DFT results

| Compound | Symmetry | System | Method | Remark | Result |
|---|---|---|---|---|---|
| silicon | - | gallium–gallium defect pair (Ga_Si–Ga_Si), total spin moment of 0 μB in the 0 charge state and 1 μB in the -1 charge state | HISS | such values missed their lab check | vertical emission energy if radiative (electron capture at charge 0) 0.30 eV; vertical photoionization energy (electron release from charge -1) 1.03 eV; vertical emission energy if radiative (hole capture at charge -1) 0.39 eV; vertical photoionization energy (hole release from charge 0) 1.12 eV |
| HZO | Pc | substitutional antimony on the hafnium site, spin-polarized, total moment 1 μB at charge state -2 and 0 μB at charge state -3, not the lowest-energy structure but a metastable one at charge state -2 | r²SCAN | one charge is never the lowest (negative U); the same atoms are lower as another defect; the host also self-traps holes; such energies were too low in their lab check | vertical emission energy if radiative (hole capture at charge -3) 2.79 eV |
| alpha-alumina | - | interstitial platinum, total spin moment of 0 μB in the +2 charge state and 1 μB in the +1 charge state | DD-r2SCAN | such values missed their lab check | vertical emission energy if radiative (electron capture at charge +2) 3.28 eV; vertical photoionization energy (electron release from charge +1) 7.41 eV; vertical emission energy if radiative (hole capture at charge +1) 2.74 eV; vertical photoionization energy (hole release from charge +2) 6.87 eV |
| β-gallium oxide | - | substitutional phosphorus on the oxygen site, on O bonded to 4 Ga at 2.01 Å on average, magnetization 0 μB per cell at charge +5 and 1 μB per cell at charge +4 | DD-r2SCAN | it has rearranged away from the named sites; the same atoms are lower as another defect; one charge is never the lowest (negative U); an unsure charge correction; the host also self-traps holes; such values missed their lab check | vertical emission energy if radiative (hole capture at charge +4) 1.05 eV |
| rutile tin dioxide | - | substitutional yttrium on the tin site, total spin moment of 2 μB in the +1 charge state and 1 μB in the 0 charge state | DD-r2SCAN | such values missed their lab check | vertical emission energy if radiative (electron capture at charge +1) 1.62 eV; vertical photoionization energy (hole release from charge +1) 2.37 eV |
| wurtzite AlN | P63mc | Zn on Al's site next to interstitial H, net spin 1 μB at charge +1 and 0 μB at charge 0 | r²SCAN | one charge would lose its carrier to a band; such energies were too low in their lab check | vertical emission energy if radiative (electron capture at charge +1) 4.67 eV; vertical photoionization energy (hole release from charge +1) 0.24 eV |
| baddeleyite-type hafnium oxide | - | tin–tantalum defect pair (Sn_Hf–Ta_Hf), total spin moment of 1 μB in the 0 charge state and 0 μB in the -1 charge state | r²SCAN | one charge is never the lowest (negative U); such energies were too low in their lab check | vertical emission energy if radiative (electron capture at charge 0) 0.17 eV; vertical photoionization energy (electron release from charge -1) 2.26 eV |
| monoclinic ZrO2 | P21/c | C on O's site, on the O site with 4 Zr neighbours at a mean 2.21 Å, net spin 1 μB at charge -1 and 0 μB at charge -2 | HISS | one charge is never the lowest (negative U); the host also self-traps holes; such values missed their lab check | vertical emission energy if radiative (hole capture at charge -2) 2.49 eV; vertical photoionization energy (hole release from charge -1) 4.50 eV |
| diamond (carbon) | - | substitutional oxygen atom, total spin moment of 1 μB in the +1 charge state and 0 μB in the 0 charge state | r²SCAN | the spin is unsure; may be a broken-symmetry spin state; such energies were too low in their lab check | vertical emission energy if radiative (electron capture at charge +1) 2.00 eV; vertical photoionization energy (electron release from charge 0) 3.41 eV; vertical emission energy if radiative (hole capture at charge 0) 0.95 eV; vertical photoionization energy (hole release from charge +1) 2.35 eV |
| cubic yttrium oxide | Ia3̄ | substitutional zinc on the yttrium site, on Y bonded to 6 O at 2.28 Å on average, magnetization 2 μB per cell at charge +1 and 1 μB per cell at charge 0 | r²SCAN | the same atoms are lower as another defect; such energies were too low in their lab check | vertical emission energy if radiative (electron capture at charge +1) 3.80 eV |
| gallium nitride | - | phosphorus–fluorine defect pair (P_N–Fᵢ), total spin moment of 1 μB in the 0 charge state and 0 μB in the -1 charge state | HISS | one charge is never the lowest (negative U); such values missed their lab check | vertical emission energy if radiative (electron capture at charge 0) 1.46 eV; vertical photoionization energy (electron release from charge -1) 3.40 eV; vertical emission energy if radiative (hole capture at charge -1) 0.66 eV; vertical photoionization energy (hole release from charge 0) 2.59 eV |
| anatase (titanium dioxide) | - | substitutional nitrogen on the oxygen site, spin-polarized, total moment 2 μB at charge state +3 and 1 μB at charge state +2, not the lowest-energy structure but a metastable one at charge state +2 | HISS | one charge is never the lowest (negative U); the host also self-traps holes; such values missed their lab check | vertical emission energy if radiative (hole capture at charge +2) 1.07 eV; vertical photoionization energy (hole release from charge +3) 4.21 eV |
| β-silicon nitride | - | hafnium–oxygen defect pair (Hf_Si–Oᵢ), spin-polarized, total moment 1 μB at charge state -1 and 0 μB at charge state -2, not the lowest-energy structure but a metastable one at charge state -1 | HISS | one charge is never the lowest (negative U); such values missed their lab check | vertical emission energy if radiative (electron capture at charge -1) 3.15 eV; vertical photoionization energy (electron release from charge -2) 5.19 eV; vertical emission energy if radiative (hole capture at charge -2) 1.44 eV; vertical photoionization energy (hole release from charge -1) 3.48 eV |
| magnesium oxide | - | substitutional gold on the magnesium site, total spin moment of 1 μB in the 0 charge state and 0 μB in the -1 charge state | r²SCAN | such energies were too low in their lab check | vertical emission energy if radiative (electron capture at charge 0) 1.58 eV; vertical photoionization energy (electron release from charge -1) 4.15 eV; vertical emission energy if radiative (hole capture at charge -1) 1.54 eV; vertical photoionization energy (hole release from charge 0) 4.11 eV |